DFT results

GW (G0W0 from HSE06) gives RbLaAu2Br6 (space group R3) (on the lattice of RbLaIn2Br6) a calculated lowest direct bandgap of 4.098 eV.

r²SCAN predicts that Tl2HfCl2Br4 (space group C2/m) (remark: without LO-TO splitting) has a maximum zone-center phonon frequency (no LO-TO splitting) of 298 cm⁻¹.